First-principles data

* Cs2GeF2Cl4 (100) surface (I4/mmm), 7.0 Å thick film: DFT (PBEsol) surface energy 0.09 J/m2
* Rb3RhH6 (Fm-3m), (110) surface, 12.2 Å film: HSE06 hybrid DFT surface energy 0.33 J/m2
* Ti3Se (100) surface (I-4), 10.1 Å thick film: r2SCAN+SOC surface energy 1.84 J/m2
* LaCuAlSi2 (I-4m2), (100) surface, 8.1 Å film: r2SCAN+SOC surface energy 1.09 J/m2
* Sc5Ir4In (101) surface (P4/mmm), 9.2 Å thick film: LAK (remark: doubtful: it includes the strain energy of another functional's geometry) surface energy 1.90 J/m2
* CrRh2 (001) surface (I4_1/amd), 5.6 Å thick film: DFT (PBEsol) surface energy 3.02 J/m2
* NiAu4Zn3 (110) surface (P4/mmm), 4.4 Å thick film: AM05 (remark: doubtful: it includes the strain energy of another functional's geometry) surface energy 1.33 J/m2
* Ti3Mo2Pt (P4/mmm), (110) surface, 6.7 Å film: r2SCAN+SOC (remark: doubtful: it includes the strain energy of another functional's geometry) surface energy 2.30 J/m2
* U2Co2Al (100) surface (P4/mbm), 14.0 Å thick film: DFT-LDA (remark: doubtful: it includes the strain energy of another functional's geometry) surface energy 2.49 J/m2
* WTi2O6 (10-10) surface (P-31m), 8.6 Å thick film: HSE06 hybrid DFT (remark: doubtful: it includes the strain energy of another functional's geometry) surface energy 1.15 J/m2
* ZrNb2VN4 (Imm2), (100) surface, 7.4 Å film: HSE06 hybrid DFT (remark: doubtful: it includes the strain energy of another functional's geometry) surface energy 2.64 J/m2
* Mg4IrRhGe2 (11-20) surface (P-6m2), 6.4 Å thick film: HSE06 hybrid DFT (remark: doubtful: it includes the strain energy of another functional's geometry) surface energy 1.29 J/m2